{"compound": "GeBiSbTe4", "space_group": "R3m", "system": "ultrathin sheet, 1 layer", "method": "r2SCAN+rVV10", "remark": "doubtful", "E_vac − E_VBM [eV]": 5.37}